Computed values

SevenNet-l3i5 (machine-learned potential) run on ordered Sn0.1Si0.9 [#119] finished: min. optical phonon freq. at Γ (imag. as negative) = 76.06 cm-1
DFT (LDA) run on In3GaAs3Sb [Amm2] finished: min. optical phonon freq. at Γ (imag. as negative) = 28.48 cm-1
DFT-r2SCAN run on AlPdCuAg [#216] finished: min. optical phonon freq. at Γ (imag. as negative) = 134.2 cm-1
MACE-MPA-0 (machine-learned potential) run on rutile-type VF2, +0.5% biaxial strain parallel to (001) finished: min. optical phonon freq. at Γ (imag. as negative) = 72.24 cm-1